Simulation summary

We ran PET-OMAD-S (machine-learned potential) on SnGe (space group Fmmm) (shear strain of +2.25% between the [010] and [100] directions) and found that its elastic strain energy is 0.895 meV per atom and its τ is 0.560 GPa.